r2SCAN gives migration of the cobalt interstitial in zinc-blende Si0.5Ge0.5 (an ordered alloy, path: the lowest for long-range travel, charge +1) (remark: a rival form or path lies close; not checked against measurements) a lowest eigenvalue of the saddle-point elastic dipole tensor relative to the orientation-averaged ground state (positive for lattice expansion) of 1.3 eV, a middle eigenvalue of ΔP = P_saddle − ⟨P_ground state⟩, with ⟨ ⟩ the average over orientations (positive for lattice expansion) of 1.5 eV and a largest principal value of the saddle-point elastic dipole tensor relative to the orientationally averaged ground-state dipole tensor (positive for lattice expansion) of 3.5 eV. r2SCAN predicts that vacancy-assisted diffusion of substitutional arsenic on silicon sites in C54 titanium disilicide (No. 70) (path: the lowest for long-range travel along one line) (remark: a rival form or path lies close; not checked against measurements) has a lowest eigenvalue of the saddle-point elastic dipole tensor relative to the orientation-averaged ground state (positive for lattice expansion) of 0.8 eV, a middle eigenvalue of ΔP = P_saddle − ⟨P_ground state⟩, with ⟨ ⟩ the average over orientations (positive for lattice expansion) of 4.4 eV and a largest principal value of the saddle-point elastic dipole tensor relative to the orientationally averaged ground-state dipole tensor (positive for lattice expansion) of 5.7 eV.